Computed values

Task: estimate the hybrid DFT (HSE06) result for Ba3Se2Te [P-3m1, trigonal] (lattice parameters set to Sr3Se2Te values).
Answer: calculated bandgap 2.07 eV

Q: What does r2SCAN+SOC give for Ag2Rh3Sb [P-3m1, trigonal] (-2.4% (0001) biaxial strain)?
A: The calculated bandgap is 0.00 eV.